{"formula": "TaNi4Al3", "sg": "P4/mmm", "xc": "PBEsol+DMFT", "calculated band gap [eV]": 0.0}
{"formula": "α-zinc pyrovanadate", "sg": "C2/c, No. 15", "xc": "r2SCAN+rVV10", "calculated band gap [eV]": 2.7}
{"formula": "Rh5Co", "sg": "Cmmm, No. 65", "xc": "GGA-PBEsol", "calculated band gap [eV]": 0.0}
{"formula": "Mg4CuGa", "sg": "I422, No. 97", "case": "ε_biax = +1.6% in the (110) plane", "xc": "HSE06", "calculated band gap [eV]": 0.0}
{"formula": "VO2 (vanadium(IV) oxide)", "sg": "Pa-3, No. 205", "case": "cell parameters taken from SnO2", "xc": "TPSS", "calculated band gap [eV]": 0.0, "experiment": "unstrained VO2 (monoclinic M): band gap 0.7 eV (approximate, insulating low-temperature phase)"}
{"formula": "rock-salt RbF", "sg": "Fm-3m", "case": "-1% uniaxial strain along [110]", "xc": "GGA-PBEsol", "calculated band gap [eV]": 5.6, "experiment": "unstrained RbF (NaCl structure, Fm-3m): band gap 10.3 eV"}
{"formula": "La3SO3", "sg": "R-3, No. 148", "xc": "r²SCAN", "calculated band gap [eV]": 0.4}
{"formula": "MgCdSe2", "sg": "Amm2, No. 38", "case": "ε_biax = -0.5% in the (100) plane", "xc": "SCAN", "calculated band gap [eV]": 1.8}
{"formula": "Rb2SiSb2", "sg": "Ibam", "xc": "r²SCAN", "calculated band gap [eV]": 0.8}
{"formula": "YAuOTe", "sg": "Cmme", "xc": "GW (G₀W₀@r2SCAN)", "calculated band gap [eV]": 0.6}
{"formula": "Cd4SnS3Se2", "sg": "I4/mmm, No. 139", "case": "P = 1 GPa", "xc": "GGA-PBEsol", "calculated band gap [eV]": 0.0}
{"formula": "MgIn2Se2Te2", "sg": "C2, No. 5", "case": "ε_biax = -3.6% in the (001) plane", "xc": "evGW0@r2SCAN", "calculated band gap [eV]": 2.1}
{"formula": "C6H6In2F2O4", "sg": "P-1, No. 2", "case": "P = 1 GPa", "xc": "r2SCANh", "calculated band gap [eV]": 4.2}
{"formula": "C8H10FNO", "sg": "P-1", "xc": "GW (G₀W₀@r2SCAN)", "calculated band gap [eV]": 5.7}
{"formula": "FeCoSi", "sg": "Pnma", "case": "+1.2% biaxial strain in the (010) plane", "xc": "HSE06", "calculated band gap [eV]": 0.0}
{"formula": "Cu2SiSe2S", "sg": "Cmc2_1, No. 36", "xc": "r²SCAN", "calculated band gap [eV]": 1.1}